DFT-HSE06 predicts that CuCaAlSe3 (space group Cm) has a mean distance from the Ca site to its 4 nearest neighbours of 2.838 Å. DFT-HSE06 gives Ca3Zn2CdS3Se3 (space group Cm) a mean distance from the Ca site to its 4 nearest neighbours of 2.782 Å. DFT-r2SCAN predicts that CaCu₂SiSSe₃ (space group Cm) has a mean distance from the Ca site to its 4 nearest neighbours of 2.864 Å.